DFT results

## monoclinic In6TeSe2S3 (Cm, no. 8), freestanding sheet, layer count 2
LDA results
remark: doubtful
electron affinity: 5.19 eV

## Si2CGe (Pmm2), P substituting for Si (next to 4 Ge), 6.25% P
revTPSS results
density of states within about 0.4 eV of the Fermi level: 0.164 states/eV per atom

## cubic intermetallic BaHg (Pm-3m, no. 221), (110) surface, 17.3 Å thick
LDA results
work function: 2.81 eV

## orthorhombic magnesium zinc oxide Mg2Zn3O5 (Imm2, no. 44), N atom occupying an O lattice site (N_{O}) (next to 3 Mg and 1 Zn), doped with 20% nitrogen
HSE06 results
remark: doubtful: the run may have ended in a false, metastable or unconverged electronic or spin state
theoretical widest gap near the Fermi level: 1.963 eV
theoretical gap between filled and empty levels: 0.000 eV
net spin moment of the cell: 0.500 μB
largest spin moment on one atom: 0.286 μB
observed: Zn0.6Mg0.4O (alloy, wurtzite, P63mc): optical gap = 4.35 eV (film, 298 K, approximate, excitonic absorption edge, barrier layers, optical transmittance)